Simulation summary

Formula, Space group, System, Method, Remark, Calculated band-gap energy [eV]
Mn6Si, "R-3m, #166", -, HSEsol, -, 0.00
Ni2MoTaTi2, "P4mm, #99", -, HSE12s, -, 0.00
ScNaS2, "R-3m, #166", -1.5% strain applied along the [11-20] axis, DFT-HSE06, -, 2.56
KLiCrO4, I-4, -1% biaxial strain in the (001) plane, DFT-r2SCAN, -, 3.16
BiAlSe, "Cmc2_1, #36", -, OFR2, -, 0.00
IrCsF6, "R-3m, #166", +0.75% strain applied along the [0001] axis, DFT-r2SCAN, doubtful, 0.00
Sb4TeSe3Cl4, "P3m1, #156", "under biaxial strain of -2.4% in the (0001) plane, other dimensions fixed", BEEF-vdW, "doubtful: the k-points may have missed a band edge, or a crossing of bands", 1.25
CdHf4C2As, "P-6m2, #187", -, DFT-PBEsol, -, 0.00
Cl, Cmce, -, DFT (LDA), -, 2.49
Nb2V2S5Se3, P3m1, at 3 GPa, r²SCAN+D3(BJ), -, 0.00
CdNi5P, "P4/mmm, #123", lattice parameters set to Ni5InP values, DFT-HSE06, -, 0.00
AlGaPAs, "Pmm2, #25", "under biaxial strain of -3% in the (001) plane, other dimensions fixed", DFT-HSE06, -, 1.64
TaNiF6, "P4/mmm, #123", "P4/mmm ordered phase, 33% dissimilar pairs", DFT (LDA), -, 0.00
carbon dioxide-I, -, -, DD-RSH-CAM, -, 12.59
Co3WSi5, "I-4m2, #119", -0.8% biaxial strain parallel to (001), DFT-HSE06, -, 0.00
IrGe4, P3121, -3% biaxial strain in the (0001) plane, DFT-HSE06, -, 0.00
Hf6CN2, "P-31m, #162", "under biaxial strain of -1.5% in the (10-10) plane, other dimensions fixed", DFT-HSE06, -, 0.00
Al5P4Sb, R3m, "+1.5% uniaxial strain along [0001], other dimensions held", DFT-PBEsol, -, 0.00
VW3Se7Te, P3m1, -, HSE06+D3(BJ), doubtful, 0.21
Ni2ZrSc3, "P4/mmm, #123", lattice parameters set to Sc3ZrPd2 values, DFT-HSE06, -, 0.00
Sb4SSe3Te2, "R3m, #160", "under biaxial strain of -3% in the (0001) plane, other dimensions fixed", TASK, -, 0.51
Pb2YNbO6, C2/m, on the lattice of Pb2LaNbO6, M06-SX, -, 3.71
Ge6TeSe3S2, "P1, #1", "under biaxial strain of -3% in the (001) plane, other dimensions fixed", mBJ, -, 0.00
InAlS2, I-42d, -, DFT-HSE06, -, 2.09